At the BLYP level, Ta replacing Nb in NbSn₅ (space group #51) (1 of 4 replaced) (remark: doubtful: it includes the strain energy of another functional's geometry) shows a substitution energy of 0.52 eV. At the optB88-vdW level, Lu substituting for Sr in Sr2AuBiO6 (space group C2/m) (1 in 10) (remark: doubtful: it includes the strain energy of another functional's geometry) shows a substitution energy of -1.58 eV. At the r²SCAN+D4 level, Se replacing S (next to 4 Cd) in CdZnS₂ (space group #25) (1 of 12 replaced) (remark: doubtful: it includes the strain energy of another functional's geometry) shows a substitution energy of 0.32 eV. At the LDA level, Mo replacing As in luzonite Cu₃AsS₄ (1 of 4 replaced) (remark: doubtful: it includes the strain energy of another functional's geometry) shows a substitution energy of -1.39 eV. According to PBEsol, Sn substituting for V in BaV2P4O14 (space group P-1) (1 in 4) has a substitution energy of 2.54 eV. At the r²SCAN+D3(BJ)-ATM level, N replacing O (next to 2 Cu) in YCuO₃ (space group #57) (1 of 24 replaced) shows a substitution energy of 4.15 eV. At the PET-OMAD-S (machine-learned potential) level, Sb replacing Bi in In₄BiTe₂ (space group #141) (1 of 4 replaced) shows a substitution energy of -0.03 eV. According to LDA, O replacing N (site 5 of 5) in In₄Al₂N₅P (space group #156) (1 of 15 replaced) (remark: doubtful: it includes the strain energy of another functional's geometry) has a substitution energy of -2.01 eV. According to r2SCAN, Ge replacing Se in Ga₂Se₂Te (space group #109) (1 of 16 replaced) has a substitution energy of 2.40 eV. According to optB88-vdW, Li replacing Sn in SnSb₂Te₄ (space group #166) (1 of 4 replaced) (remark: doubtful: it includes the strain energy of another functional's geometry) has a substitution energy of -0.88 eV. At the BEEF-vdW level, Pt replacing Ni in BaNiSnGe₂ (space group #107) (1 of 5 replaced) shows a substitution energy of -0.96 eV. According to r²SCAN+D3(BJ), I replacing S (next to 1 Mo and 2 Nb) in NbMo₂ReS₈ (space group #25) (1 of 16 replaced) has a substitution energy of 0.91 eV.